{"formula": "CaGaN", "sg": "P4/nmm", "xc": "r2SCAN+rVV10", "remark": "metallic, and in good metals electrons carry most of the heat", "electronic thermal conductivity by Wiedemann Franz at 300 K (r2SCAN) [W/(m K)]": 52.00, "Debye mean of the sound speeds [km/s]": 4.07, "highest sound speed in any direction [km/s]": 7.27, "lowest sound speed in any direction [km/s]": 3.51, "acoustic impedance of a polycrystal [MRayl]": 27.0, "least lattice thermal conductivity at 300 K by Cahill's model [W/(m K)]": 1.04}
{"formula": "ZrTi3N4", "sg": "Pm-3m", "xc": "r2SCAN+rVV10", "remark": "metallic, and in good metals electrons carry most of the heat", "electronic thermal conductivity by Wiedemann Franz at 300 K (r2SCAN) [W/(m K)]": 33.00, "Debye mean of the sound speeds [km/s]": 6.19, "highest sound speed in any direction [km/s]": 10.08, "lowest sound speed in any direction [km/s]": 5.18, "acoustic impedance of a polycrystal [MRayl]": 56.3, "least lattice thermal conductivity at 300 K by Cahill's model [W/(m K)]": 1.62}